With transition-state theory on HSE06-D3(BJ)//r2SCAN+rVV10, we obtain for the reaction MoF5* + H2 → MoHF4* + HF on N-bound MoF5 fragment from the reaction of MoF6 with surface N-H (byproduct HF) on amorphous Si3N4 having 4.3 NH2 and 4.3 NH per nm² (lateral cell area 1.16 nm², under 10 Pa of gas) (remark: not checked against measurements; its edge-sharing tetrahedra may be unusually reactive; one patch of a glass that a learned potential made; the precursor's own reaction is doubtful; the saddle may be that of another motion; the slab has a lower form) an activation energy for reaction out of the adsorbed state from the Arrhenius equation at 250 °C of 1.07 eV, a base-10 logarithm of the unimolecular rate constant from the adsorbed state in s⁻¹ at 250 °C of -1.0, a common logarithm of the rate coefficient for the reverse process (per second) at 250 °C of 7.4 and a decadic logarithm of the reaction probability per incident molecule at 250 °C of -13.5.
Calculations on tetragonal P42/nmc HfO2 with Ca and Mo substituting 6.25% and 6.25% of the cations, respectively (stress-free, Hf28Ca2Mo2O64 SQS supercell, one configuration) with HSE06 on r2SCAN+rVV10 geometries (remark: not checked against measurements; the tetragonal cell is distorted, and is tetragonal only on average) yield a HOMO offset relative to the polar orthorhombic Pca2_1 phase, with levels aligned at the anions of -0.07 eV and a conduction band minimum relative to that of the polar Pca21 phase (aligned at the anions) of 0.31 eV.
With LAK on r2SCAN geometries, we obtain for an O atom (bonded to 1 In and 2 Ga at 1.85 to 2.18 Å) in low-density a-InGaZnO4 model with ρ = 5.24 g·cm⁻³ (undefected host, quenched structure no. 5) (remark: such values missed their lab check; a learned potential made the glass; the sign means little, as η is near 1) a ¹⁷O quadrupolar coupling constant C_Q of 4.71 MHz.
Calculations on copper in an interstitial position (Cu_i) in monoclinic HfO2 (P21/c) (total magnetic moment 1 μB for q = +2 and 0 μB for q = +1) with DD-r2SCAN (remark: one vibration describes it poorly; other motions may carry the capture; such barriers missed their lab check, and real ones can be far lower) yield a Marcus barrier for electron capture in charge state +2 of 0.46 eV.
Calculations on the gas-phase reaction [GeF2]2 → 2 GeF2 with r2SCAN-D4//PBE0-D3(BJ) (remark: not checked against measurements) yield a dissociation enthalpy (T = 298 K) of 97.7 kJ/mol.
Calculations on a Ga atom (bonded to 4 O; 2.94 Å from the defect) at an O vacancy (charge +2; the missing O was bonded to 2 In, 1 Ga and 1 Zn; nearest metals In at 2.3 Å, In at 2.3 Å, Zn at 2.5 Å, Ga at 2.9 Å and In at 3.3 Å) in a-In–Ga–Zn–O with cation ratio In:Ga:Zn = 5:1:3 with LAK on r2SCAN geometries (remark: such values missed their lab check; a learned potential made the glass; the structure isn't a minimum in HSE06; includes a lasting rearrangement of the glass; the sign means little, as η is near 1) yield a C_Q(⁷¹Ga) of 21.9 MHz.
Calculations on substitutional C on the Si site with added H near the SiO2/4H-SiC{0001} interface (4H-SiC(0001) Si-face/SiO2, interface no. 1, 0.8 Å on the semiconductor side) with r2SCAN meta-GGA (remark: one site in one model; the passivant doesn't stay bonded at the defect; not checked against measurements) yield a binding energy (positive if bound) relative to interstitial H 7.0 Å into the 4H-SiC (Fermi level at mid-gap of 4H-SiC) of 2.66 eV.
With HISS, we obtain for oxygen interstitial (O_i) in amorphous Ga-Zn oxide with Ga:Zn = 2:1 (at a site where it rests at charge 0 as a peroxide ion, with O bonded to Ga at 1.89 Å, Ga at 2.00 Å, Zn at 2.45 Å, and O bonded to Zn at 1.97 Å, Ga at 2.07 Å, Fermi level at the conduction band minimum, against ½O2) (remark: a learned potential made the glass; not checked against measurements, and a related check on crystals missed; one site in one model) a formation energy at charge 0 of 1.07 eV and a formation energy at charge -2 of -2.55 eV.
Calculations on the isolated neutral B–Cd diatomic system (minimum-energy electronic state among those found) with scalar-relativistic r2SCAN yield an energy spacing of the two most stable electronic configurations identified at an interatomic distance of 2.2 Å of 0.88 eV.
Calculations on the aqueous cleavage of the Si-N bond of Si(NH2)(OH)2-NH2 (a cluster model of silicon nitride) by acid hydrolysis with H3O⁺ (3 further explicit waters, etchant at 1 mol/L, associative path) with DLPNO-CCSD(T)/CBS//B3LYP-D4 plus ωB97M-V/SMD solvation (remark: this method missed its lab check) yield a free energy of the pre-reaction complex with respect to the isolated reactants at 25 °C of -18.8 kJ/mol, a Gibbs energy of activation Δ‡G for TS1 measured from the isolated reactants (formation of the Si-O bond, 25 °C) of 2.0 kJ/mol, a relative free energy ΔG of the adduct IM1 at 25 °C (separated reactants taken as zero) of -19.9 kJ/mol, a second-intermediate free energy referenced to the free reactants (adduct, 25 °C) of -0.2 kJ/mol, a Gibbs energy of the third reaction intermediate (adduct) minus the summed Gibbs energies of the individual reactants at 25 °C of -76.2 kJ/mol and a ΔG(TS4) vs. separated reactants (Si–N cleavage, 25 °C) of -43.3 kJ/mol.
Calculations on dissociative electron attachment to gas-phase ZrF(NH2) producing ZrF⁻ and NH2 with B2GP-PLYP-D3(BJ)//ωB97X-D3(BJ) (remark: not checked against measurements; a ground state's spin is unsure; spin-contaminated) yield a thermochemical threshold at 0 K of 3.59 eV.
Calculations on substitutional Pt on the Pd site in a freestanding pentagonal PdSe2 monolayer with HSE06 hybrid DFT (remark: such sites, shapes and spins missed their lab check) yield a N_↑ − N_↓ (q = 0) of 0.0 Bohr magnetons, a nearest-neighbor Pt–Se distance in charge state 0 of 2.42 Å and a net atomic charge of Pt from Bader analysis, charge state 0 of 0.02 e.